## 2H-WSe2:Cl (P63/mmc, [Cl] = 6.7×10²⁰ cm⁻³, 2.08% of Se sites), layered bulk, neutral dopants in a periodic supercell, undoped r2SCAN+rVV10 lattice parameters, without SOC
TASK on r2SCAN+rVV10 geometries results
remark: not checked against measurements
Cl share of the CB edge: 1.3 %
minority-minus-majority spin splitting of the conduction band minimum (CBM): 0.013 eV